PBE run on corundum-type O3Rh2, (0001) slab, thickness t = 14.0 Å finished: electron affinity χ = 4.49 eV
PBEsol run on monoclinic HfPtSSe3 [Cm], 2D form, thickness of 2 layers (remark: doubtful) finished: electron affinity χ = 4.87 eV
rev-vdW-DF2 run on rhombohedral GeSb2Te4 [R3m], 2D form, 1 layer thick (remark: doubtful) finished: electron affinity χ = 4.38 eV
r2SCAN run on rutile SnO2 [P42/mnm], (100) surface, 11.9 Å film finished: electron affinity χ = 6.50 eV; vs experiment: SnO2 (P42/mnm): electron affinity 4.45 eV
revPBE+D3(BJ) run on rhombohedral Bi2SSeTe [R3m], 2D form, thickness of 3 layers (remark: doubtful) finished: electron affinity χ = 5.45 eV
LDA run on monoclinic AlAs5Ga4 [Cm], (010) slab, thickness t = 4.0 Å finished: electron affinity χ = 3.94 eV
r²SCAN+D3(BJ) run on AsP2Si3, 2D form finished: electron affinity χ = 3.96 eV
PBE run on B1 PbTe, (110) slab, thickness t = 9.3 Å finished: electron affinity χ = 3.83 eV; vs experiment: PbTe (cubic, Fm-3m): electron affinity 4.6 eV (298 K)
PBE run on cotunnite-type CaH2 [Pnma], (010) slab, thickness t = 3.5 Å finished: electron affinity χ = 1.78 eV
r²SCAN+SOC run on monoclinic Al2N3Y [P21/m], (100) slab, thickness t = 11.1 Å finished: electron affinity χ = 2.56 eV
PBEsol run on GeO2, slab model of the (100) surface, film thickness ~11 Å finished: electron affinity χ = 6.26 eV
PBEsol run on AlBAs2 [R3m], (11-20) surface, 9.2 Å film finished: electron affinity χ = 4.59 eV
r2SCAN run on trigonal Ge2SbScSe5 [P3m1], 2D form, 1 layer thick (remark: doubtful) finished: electron affinity χ = 4.08 eV
PBE run on rhombohedral InKS2 [R-3m], (11-20) slab, thickness t = 3.9 Å finished: electron affinity χ = 2.72 eV
r2SCAN run on chalcopyrite MgSiP2 [I-42d], (110) surface, 16.2 Å film finished: electron affinity χ = 4.23 eV
PBEsol run on příbramite (CuSbSe2) [Pnma], (010) slab, thickness t = 8.1 Å finished: electron affinity χ = 4.42 eV; vs experiment: CuSbSe2 (Pnma): electron affinity 3.84 eV (hydrazine solution-processed film, from valence band edge plus gap)